DFT results

KBa₂CeF₈ in I4̄m2
functional: r2SCAN+U
m_e* (DOS): 41 m_e
electron effective density of states (Nc) at 300 K: 6.7e+21 cm^-3
spacing of the two lowest conduction bands in the spin channel of the CBM: 0.00 eV
energy of the opposite-spin conduction band minimum above the CBM: 0.84 eV
hole DOS mass m_dh: 25 m_e
effective valence band density of states (300 K): 3.1e+21 cm^-3